DFT results

## NH3/Rh(111) with 1.9 EtCp nm⁻² preadsorbed, 1.57 nm² of surface per periodic cell
RPBE//rev-vdW-DF2 results
remark: the same calculation in rev-vdW-DF2 missed its lab check on clean surfaces
binding energy to the surface (negative if bound): -0.04 eV